Calculated properties

- fluorite calcium difluoride, Cl$_{i}$ diffusion, path: the lowest for long-range travel, charge +1: GGA-PBEsol (remark: not checked against measurements) lowest principal value of the migration dipole tensor, P$_{saddle}$ − ⟨P$_{ground}$⟩ with the ground state averaged over its orientations (positive when it dilates the lattice) -5.5 eV, second-largest eigenvalue of the migration dipole tensor P$_{sad}$ − ⟨P$_{gs}$⟩, ground state averaged over its orientations, positive sign for dilation -1.1 eV, max. principal value of the migration dipole tensor, transition state minus orientational average of the ground state (> 0 for expansion) -0.1 eV
- cubic scandium(III) oxide, Cu$_{i}$ diffusion, path: the lowest for long-range travel, charge +2: GGA-PBEsol (remark: a rival form or path lies close; the supercell may bias an open shell's anisotropy; not checked against measurements) lowest principal value of the migration dipole tensor, P$_{saddle}$ − ⟨P$_{ground}$⟩ with the ground state averaged over its orientations (positive when it dilates the lattice) -5.0 eV, second-largest eigenvalue of the migration dipole tensor P$_{sad}$ − ⟨P$_{gs}$⟩, ground state averaged over its orientations, positive sign for dilation 3.5 eV, max. principal value of the migration dipole tensor, transition state minus orientational average of the ground state (> 0 for expansion) 7.2 eV